Simulation summary

CsAgHgTe$_2$ in I$\bar{4}$m2, tetragonal
functional: r2SCAN+rVV10
formation energy: -0.6 eV per atom

Mn3Al2B3O12 in Ia-3d
functional: r2SCAN+U
formation energy: -2.5 eV per atom

BeCN$_2$ in R3m, rhombohedral
functional: HSE06+D3
formation energy: -0.4 eV per atom

Ni3CoO4 in Pm-3m
functional: r2SCAN meta-GGA
formation energy: -1.1 eV per atom

SrRh$_2$Ge in R$\bar{3}$m, rhombohedral
functional: r2SCAN meta-GGA
formation energy: -0.6 eV per atom

Rb2Mn3Se4 in Ibam
functional: r2SCAN meta-GGA
formation energy: -1.2 eV per atom

Fe$_5$Co$_4$Ga in P4/mmm, tetragonal
functional: r2SCAN meta-GGA
formation energy: -0.2 eV per atom

Cr$_2$SbO$_6$ in P4$_2$/mnm, tetragonal
functional: DFT (PBE)
formation energy: -1.7 eV per atom